DFT results

With GGA-PBE, we obtain for Sc2NbVAl4Sb4 in C222 a near-Fermi-level density of states (DOS, window half-width ≈ 0.4 eV) of 0.539 states/eV per atom. With MACE-MPA-0 (machine-learned potential), we obtain for ZrMoS2 in Pmm2 a Voigt–Reuss–Hill shear modulus of 79.83 GPa, a Young's modulus E in the Hill approximation of 208.3 GPa, a polycrystalline Poisson's ratio ν (Hill average) of 0.305, a polycrystalline longitudinal sound velocity of 6.603 km s⁻¹, a transverse elastic wave velocity in the polycrystal of 3.499 km s⁻¹ and an elastic-constant Debye temperature TD of 462.1 K.